Simulation summary

When an O atom (bonded to 1 In, 1 Ga and 2 Zn; 3.80 Å from the defect) at an O vacancy (charge +2; the missing O was bonded to 3 Ga; nearest metals Ga at 1.6 Å, Ga at 2.1 Å, Ga at 2.7 Å, Ga at 2.7 Å and In at 3.2 Å) in amorphous InGaZnO4 (cooled at 3 K/ps) is calculated with HSE06 on r2SCAN geometries (remark: such values missed their lab check; a learned potential made the glass; includes a lasting rearrangement of the glass), the ¹⁷O quadrupole coupling C_Q (eQV_zz/h) is -3.15 MHz.
When initially bare InP(110), after adsorbing 6.1 HCl per nm² (1.47 nm² cell) is calculated with HSE06//r2SCAN+rVV10 (remark: a rebuilt layer, which a real surface needn't reach; r2SCAN+rVV10 missed its lab check on level shifts), the E_vac(modified) − E_vac(unmodified), each relative to the potential deep in the slab is 1.69 eV.
We ran DFT (r2SCAN) on a Ga atom (bonded to 4 O; 3.07 Å from the defect) at an O vacancy (charge 0; the missing O was bonded to 3 Ga; nearest metals Ga at 1.7 Å, Ga at 1.7 Å, Ga at 2.1 Å, Ga at 3.1 Å and Ga at 3.2 Å) in glassy Ga2O3 (remark: such values missed their lab check; a learned potential made the glass; the sign means little, as η is near 1) and found that its ⁷¹Ga quadrupolar coupling constant C_Q is 20.9 MHz and its quadrupolar asymmetry is 0.96.
When a vacancy–Mg defect pair (V_{O}–Mg_{Ti}) in rutile TiO2 (P4_2/mnm) (charge +1, spin 1/2, about C1 symmetry, nucleus: Mg with 5 O at 1.95 to 2.02 Å, part of the defect, 2.0 Å from the atom with the most spin) is calculated with DD-PBE0 on HSE06 geometries (remark: this charge is never the stable one), the ²⁵Mg NQCC is 11.3 MHz and the N↑ − N↓ in the atom's Voronoi cell is -0.004 electrons.
We ran r2SCAN with semicore states on a Ga atom (bonded to 5 O at 1.87 to 2.12 Å) in a-In-Ga-O (cation ratio In:Ga = 1:5) (pristine structure from quench run 7) (remark: such values missed their lab check; a learned potential made the glass) and found that its ⁷¹Ga quadrupolar coupling constant C_Q is 25.5 MHz.
We ran rev-vdW-DF2 with HSE06 band edges on Sr replacing Mg (Sr_{Mg}) in tetragonal MgF2 (using elemental reference phases for the atomic chemical potentials) (remark: not converged with the cell's size; not checked against measurements) and found that its formation energy ΔEf with the Fermi level at the center of the bandgap is 0.66 eV and its most stable charge state with the Fermi level at midgap is 0.00 e.
When As on Ga's site next to Te on As's site in zinc-blende GaAs (F-43m) (charge 0, spin 1/2, about C3v symmetry, nucleus: Ga with 4 As at 2.45 to 2.46 Å, 3.18 Å from the atom with the most spin, mean of 3 alike) is calculated with r2SCAN on HSE06 geometries, the N↑ − N↓ in the atom's Voronoi cell is 0.009 electrons.
We ran DFT (r2SCAN) on an O atom (bonded to 3 In and 1 Ga; 2.88 Å from the defect) at interstitial H (charge -1; as H on metal; nearest metals Zn at 1.6 Å, In at 1.9 Å, Ga at 2.8 Å, In at 2.9 Å and Ga at 3.0 Å) in amorphous In-Ga-Zn oxide (In:Ga:Zn = 4:1:1) (remark: such values missed their lab check; a learned potential made the glass; usually not the lowest form at this charge; includes a lasting rearrangement of the glass) and found that its ¹⁷O quadrupole coupling C_Q (eQV_zz/h) is 3.59 MHz and its quadrupolar asymmetry is 0.47.
When an O self-interstitial (O_{i}) in Hf1 O4 Zr1 (Pc) (spin magnetic moments of 1 and 0 μB in charge states +1 and 0, respectively) is calculated with HISS (remark: one charge is never the lowest (negative U); the host also self-traps holes; such values missed their lab check), the E_opt (vertical), hole photoionization to the valence band from charge +1 is 2.74 eV.
When the gas-phase dissociative ionization e⁻ + SeCl(NMe2) → SeCl + NMe2⁺ (rearranged) + 2 e⁻ is calculated with CCSD(T)//ωB97X-D3(BJ) (remark: not checked against measurements), the reaction threshold energy from thermochemistry at 0 K is 8.13 eV.
We ran harmonic transition-state theory on RPBE//rev-vdW-DF2 on the reaction IrCl(CO)3* → Ir(CO)3* + Cl* on Si-terminated IrSi(011) (axes b < a < c) precovered with 7.6 Cl per nm² (periodic surface cell of 1.57 square nanometres) (remark: a bond is so stretched that an adsorbate may be little more than its pieces; the layer rearranges into a higher form than its reference, and a lower one may exist; an adsorbed state may be short-lived; it may split as it lands; the barrier may be far too high, as the path may not begin at the reactant's lowest pose; may be too fast, as any rise to the separated fragments isn't counted; the reactant is unbound in this method, so this means little) and found that its log10 kf(200 °C) in s⁻¹ is 2.1, its log10 kf(300 °C) in s⁻¹ is 3.9 and its log10 kf(400 °C) in s⁻¹ is 5.2.
When gaseous Sc(OH)(OiPr)2 (name: hydroxodiisopropoxoscandium) is calculated with ωB97X-D3(BJ), the Hirshfeld charge on Sc is 0.80 e, the sum of Hirshfeld atomic charges over the OH ligand is -0.29 e and the Hirshfeld charge on each isopropoxo ligand is -0.25 e.
When interstitial H in the near-interface region of a pseudomorphic Al0.25Ga0.75As/GaAs(001) heterostructure (interface 1, 5.7 Å into the GaAs, charge-dependent bonding: 1 As + 1 Ga (q = +1), 1 Ga (q = -1)) is calculated with hybrid DFT (HSE06) (remark: one site in one model; its depth differs with its charge; this method missed its lab check), the effective correlation energy U_eff at charge state 0 is -0.87 eV.
We ran LAK ΔSCF on r2SCAN geometries on the nearest metal to an H on metal at interstitial H (charge -1) in a-Ga-Zn-O (cation ratio Ga:Zn = 1:1) (remark: not checked against measurements; a learned potential made the glass; some sites include a lasting rearrangement of the glass; most sites probably have a lower form) and found that its 1-sigma scatter of the Ga 2p core-electron binding energy shift (ΔCEBE) across 9 sites where the atom concerned is gallium is 0.19 eV.
We ran DFT (r2SCAN) on an O atom (bonded to 2 Ga and 1 Zn; 2.88 Å from the defect) at an O vacancy (charge 0; the missing O was bonded to 1 In and 2 Ga; nearest metals Ga at 1.6 Å, Ga at 1.6 Å, In at 2.9 Å, Ga at 3.1 Å and Zn at 3.1 Å) in amorphous phase of In-Ga-Zn-O with 1:2:1 cation stoichiometry (remark: not checked against measurements; a learned potential made the glass; with the core hole its sign may differ) and found that its O 1s XPS binding energy shift (initial-state approximation) referenced to the mean of all O sites in the defect-free film is -0.22 eV and its O 1s binding energy shift without final-state effects, relative to the same atom in the absence of the defect is -0.18 eV.
We ran RPBE on near-interface oxygen vacancy in a-Al2O3/a-SiO2 (6.1 Å into the amorphous SiO2 from interface 1, total charge 0, reaction: among the atoms of Si-Si + HF, a step that breaks F-H and forms Si-H and Si-F) (remark: one path at one site in one model; a more direct path may be much lower; may include a change elsewhere in the stack; the reactants have a lower arrangement; not checked against measurements) and found that its activation energy of the forward reaction is 0.02 eV.
When a hydroxyl's H at interstitial H (charge -1; with two electrons trapped on metals) in amorphous phase of In-Ga-Zn-O with 1:1:2 cation stoichiometry is calculated with DFT (r2SCAN) (remark: such values missed their lab check, which had only other elements; a learned potential made the glass; most sites may ionize in a larger cell; some sites aren't minima in HSE06; most sites include a lasting rearrangement of the glass; most sites are probably less stable than at charge +1), the absolute ²H quadrupole coupling constant C_Q, averaged over 33 sites is 0.235 MHz, the ²H C_Q magnitude (min. of 33 sites) is 0.119 MHz, the upper end of the range of ²H C_Q magnitudes at 33 sites is 0.303 MHz, the spread (1 s.d.) in the absolute value of the nuclear quadrupole coupling constant C_Q of ²H among 33 sites is 0.050 MHz, the ²H C_Q magnitude (mean of the 3 sites on O bonded to 1 Ga and 1 Zn) is 0.198 MHz and the ²H C_Q magnitude (mean of the 3 sites on O bonded to 2 In and 1 Ga) is 0.198 MHz.
When the band of the bend of OH bonded to Si (mixed with the rock of CH3 bonded to N; antisymmetric N-C stretch of CH3 bonded to N; the higher in wavenumber of 2 such; one mode per cell) at the reacting site before the step O-Hf(C5H5)(NMe2)2* → O-HfH(C5H5)(NMe2)* + MeN=CH2 (earlier: HfCp(NMe2)3 binds at O-H and loses NMe2 as HNMe2) on α-cristobalite SiO2(101) with 4.9 single silanols per nm² (1.6 nm² cell) is calculated with r2SCAN+rVV10 (remark: not checked against measurements), the infrared band strength per cell for out-of-plane polarisation is 50 km/mol.
When the 15 O atoms (those within 4 Å of the defect) at an O vacancy holding two H (charge 0; as two H on metals; the missing O was bonded to 1 In and 2 Ga; nearest metals Ga at 1.8 Å, In at 2.2 Å, Ga at 2.4 Å, Ga at 3.4 Å and Ga at 3.8 Å) in amorphous In-Ga-Zn oxide (In:Ga:Zn = 2:3:1) is calculated with DFT (r2SCAN) (remark: not checked against measurements; a learned potential made the glass), the average initial-state O 1s BE shift vs. the same atoms in the defect-free cell is -0.06 eV.
When a Sc–S defect pair (Sc_{Hf}–S_{O}) in monoclinic HfO2 (P2_1/c) (energetically preferred configuration in each charge state) is calculated with DD-r2SCAN (remark: not checked against measurements), the Ω_rel for q = -1 with EF at the valence-band maximum is 5.0 Å³, the relaxation volume ΔV_rel of the -1 charge state, Fermi energy at the conduction band edge is 3.8 Å³, the dΔE_f/dε for (001) in-plane biaxial strain (positive in tension), q = -1, εF = 0 at the VBM is -295 meV/% and the formation energy change per unit tensile strain under [100] uniaxial stress, q = -1, EF at the valence band maximum is -55 meV/%.
When dissociation of adsorbed SiH3CH3 into adsorbed CH3 and SiH3 on the Si-terminated (111) surface of C54 TiSi2 carrying 8.8 Si adatoms per nm² (periodic surface cell of 1.36 square nanometres) is calculated with harmonic transition-state theory on optB88-vdW//rev-vdW-DF2 (remark: the same calculation in rev-vdW-DF2 missed its lab check on clean surfaces' barriers), the log10 kf(200 °C) in s⁻¹ is -6.5, the log10 kf(300 °C) in s⁻¹ is -3.4, the log10 kf(400 °C) in s⁻¹ is -1.2, the log10 of the reverse rate coefficient in s⁻¹ per surface site at 300 °C, for unit coverages of the reacting species is -7.2 and the log10 γ at 300 °C, γ = reaction probability per gas-surface collision is -15.1.
We ran LDA on r2SCAN+rVV10 geometries on an M-phase (P21/c) HfO2 (-111) film with 6 layers of metal ions and vacuum on both sides (with 2 H2O taken up on each face, doped with 1 La for Hf and 1 interstitial H per 44 Å² cell, dopants in the outermost cation layer) (remark: the same calculation in r2SCAN+rVV10 missed its lab check) and found that its segregation energy relative to the film center (negative if favorable) is -1.509 eV per La.
When an O atom (neighbours Zn at 1.92 Å (which has 4 O), In at 2.04 Å (4 O), In at 2.04 Å (5 O); 2.53 Å from the defect) at interstitial H (charge -1; as H on metal; nearest metals In at 1.9 Å, In at 2.0 Å, In at 2.9 Å, Zn at 3.1 Å and Zn at 3.4 Å) in a-In-Zn-O (cation ratio In:Zn = 5:1) is calculated with DFT (r2SCAN) (remark: such values missed their lab check; a learned potential made the glass; usually not the lowest form at this charge), the ¹⁷O quadrupole coupling C_Q (eQV_zz/h) is 4.85 MHz and the quadrupolar asymmetry is 0.33.
When Cr on La's site in hexagonal La2O3 (P-3m1) (charge 0, spin 3/2, about Cs symmetry, nucleus: La with 7 O at 2.34 to 2.74 Å, 3.38 Å from the atom with the most spin, mean of 3 alike) is calculated with hybrid DFT (HSE06) (remark: hardly checked against measurements for such a metal; the isotropic part lacks core polarization), the isotropic HFCC for lanthanum-139 is 10.0 MHz and the lanthanum-139 axial hyperfine parameter b (with A∥ = a + 2b) is 0.62 MHz.
When a freestanding AlN thin film with (0001) orientation and 6 cation layers derived from the wurtzite structure (P63mc) (adsorption of NH2⁻ at the positive polar face and H⁺ at the opposite face, each at an areal density of 4 per 33 Å², 2×2 cell) is calculated with LDA on r2SCAN+rVV10 geometries (remark: not checked against measurements; unsure, as the film's gap is nearly or fully closed in r2SCAN+rVV10; includes the effect of the field from its faces' net charge; the bare film is only metastable), the energy of reaction of the pristine film with NH3, per charge pair formed on its faces (negative if exothermic) is -3.210 eV.
We ran HSE06-D3(BJ)//r2SCAN+rVV10 on the reaction Sn* + 4 F* + 2 Hacnac(g) → Sn vacancy + SnF2(acnac)2(g) + 2 HF(g) (acnac = 4-iminopent-2-en-2-olate) at a top Sn atom (originally bonded to 6 F) on SnF4(001) (in-plane supercell area: 1.65 nm2) (remark: r2SCAN+rVV10 missed its lab check on which materials etch) and found that its overall energy of reaction per atom etched is 2.99 eV.
When polar orthorhombic (Pca21) Hf0.25Zr0.75O2 with Si on 3.12% of the cation sites (stress-free, one quasi-random Zr24Hf7SiO64 cell, uniform polarization reversal with oxygen crossing the cation planes, through Pbcm) is calculated with HSE06 on r2SCAN+rVV10 geometries, the calculated energy band gap (at the transition state) is 5.38 eV.
When Fe replacing Al (Fe_{Al}) in Al7 B1 N8 (Cm) (ordered alloy, Wyckoff position 4b, coordinated by 4 N at an average distance of 1.90 Å) is calculated with hybrid DFT (HSE06) (remark: this method missed its lab check on levels), the zero-phonon line (ZPL) for hole capture at q = -1 is 2.92 eV, the reorganization energy for hole capture by the q = -1 defect is 0.69 eV, the mean phonon energy of the q → q + 1 hole-capture transition with q = -1 is 89 meV, the lower bound to the Huang-Rhys S factor for hole capture at a centre in charge state -1 is 7.7, the classical activation energy for non-radiative capture of a hole by the defect with charge -1 is 1.81 eV and the emission peak energy for radiative hole capture in charge state -1 is 2.23 eV.
When a P atom (bonded to 3 O and C) of intact adsorbed BuPO3H2 on Ru(0001) slab with an ordered (2×2) overlayer of O adatoms in threefold hcp positions (¼ monolayer) (surface coverage 0.57 nm⁻²) is calculated with PBEsol ΔSCF on r2SCAN+rVV10 geometries (remark: its lab check passed, but had no case like this), the binding energy of the P 2p3/2 photoemission line (zero at the Fermi level, calibrated using one measured line) is 133.12 eV.
When a neutral Zn atom on In's site in unpassivated clean InSb(110) surface (1.80 nm² simulation cell) is calculated with RPBE//r2SCAN+rVV10 (remark: r2SCAN+rVV10 missed its lab check), the surface segregation energy from the 6th atomic layer, negative if favorable is 0.19 eV, the 6th-to-2nd-layer segregation energy, negative when segregation is favoured is 0.12 eV, the energy change on moving the atom from the sixth layer to the third layer is 0.03 eV and the segregation energy from the sixth to the fourth atomic layer, negative if favourable is 0.01 eV.
When an O atom (neighbours In at 2.07 Å (which has 5 O), In at 2.23 Å (6 O), In at 2.27 Å (6 O), In at 2.39 Å (5 O); 2.26 Å from the defect) at an O vacancy (charge +2; the missing O was bonded to 3 In and 1 Ga; nearest metals In at 2.2 Å, In at 2.3 Å, Ga at 2.4 Å, In at 2.5 Å and In at 3.3 Å) in amorphous phase of In-Ga-Zn-O with 2:1:1 cation stoichiometry is calculated with r2SCAN ΔSCF (remark: not checked against measurements; a learned potential made the glass; without the cell's charged background, about 0.2 eV higher per unit of positive charge), the O 1s core-level shift (CLS) from the mean O binding energy in the pristine film is 0.14 eV.
We ran r2SCAN on HSE06 geometries on a Si–Ag defect pair (Si_{Zn}–Ag_{Zn}) in wurtzite ZnO (P6_3mc) (charge +2, spin 1/2, about C1 symmetry, nucleus: Ag with 3 O at 2.06 to 2.13 Å, part of the defect and with the most spin) (remark: transition-metal guests' couplings missed their lab check; the orbital term is left out, and may be large) and found that its isotropic ¹⁰⁷Ag hf constant is 63.7 MHz and its anisotropic ¹⁰⁷Ag hyperfine constant b (A∥ = a + 2b) is 21.9 MHz.